HCOOH(a) → HCO(a) + OH(a) on Mo(110) precovered with 2.7 × 10¹⁴ CH<sub>2</sub>CHCH<sub>2</sub>/cm², 1.12 nm² cell / rev-vdW-DF2 / zero-point energy contribution to the forward activation barrier -0.07 eV
carborundum [P6<sub>3</sub>mc, no. 186], decohesion between adjacent (0001) planes, 6H polytype, cut between atomic planes 1.89 Å apart, with Si outermost on one side and C on the other / r2SCAN+rVV10 on r2SCAN geometries (remark: not checked against measurements; may depend on the slab's thickness) / relaxed work of separation W<sub>sep</sub> in the 1×1 surface cell (both surfaces combined) 7.42 J m-2 / unrelaxed work of separation (both surfaces combined) 7.94 J m-2